r2SCAN meta-GGA run on alpha-tin monosulfide in Pnma, #62 finished: maximum first-shell Sn–neighbour separation r_max = 2.642 angstrom
optB88-vdW run on In4BAs4Sb in R3m finished: calculated bandgap = 0.00 eV
r2SCAN meta-GGA run on Ta5Cr in C2/m, +1% uniaxial strain along [001] finished: density of states N(E) averaged over approximately EF ± 0.2 eV = 1.139 states/eV per atom, elastic strain energy = 0.913 meV/atom, uniaxial stress (tension positive) = 1.732 GPa
r2SCAN meta-GGA run on Cd1 Mg2 Se2 Te1 in Cmc2_1, #36, -2% uniaxial strain along [100] finished: ε(0) = 8.0
WC run on Ge2 La1 Rh2 in I4/mmm, #139 finished: enthalpy of formation = -0.93 eV atom⁻¹
DFT (PBEsol) run on Nb2ReZn in P4/mmm (remark: without LO-TO splitting) finished: highest phonon wavenumber at q = 0 (without LO–TO splitting) = 234 1/cm
DFT-LDA run on Ca1 Cu2 S1 Se3 Sn1 in Cm, #8 finished: reciprocal of the direction-averaged inverse hole effective mass = 0.684 m_e
HSE06+D3(BJ) run on Br2 I2 Pt1 in P2/m, #10 finished: enthalpy of formation = -0.42 eV atom⁻¹
SCAN run on Ir3Ga2Al in P4/mmm, +1.5% biaxial strain in the (001) plane, other dimensions held (remark: doubtful: the average over energy may be far from the value at the Fermi level itself, and can even change the other way) finished: density of states N(E) averaged over approximately EF ± 0.2 eV = 0.433 states/eV per atom
DFT (PBEsol) run on Hg1 Mg4 O5 in I4/m, #87 (remark: without LO-TO splitting) finished: highest phonon wavenumber at q = 0 (without LO–TO splitting) = 594 1/cm
MACE-MPA-0 (machine-learned potential) run on In2Al5Sb4As3 in R3m finished: minimum optical phonon frequency ω_min at the Γ point (imaginary modes negative) = 25.75 1/cm
SCAN run on Al2 As2 Ga1 P1 in Cm, #8 finished: calculated bandgap = 1.72 eV
r2SCAN meta-GGA run on ZrTiNi2Ge2 in R3m finished: max. Γ phonon freq. (computed cell) = 291.6 1/cm
GFN1-xTB (tight binding) run on Ag2CdI4 in P-42m finished: bulk elastic modulus = 13 GPa
DFT (PBEsol) run on Bi2 Na1 Rb1 S4 in C2, #5 finished: polycrystalline transverse sound velocity = 1.419 km/s, elastic-constant Debye temperature TD = 155.3 K
DFT (PBEsol) run on S1 Si1 Te1 in I2_12_12_1, #24 finished: electron effective mass m* = 0.40 m_e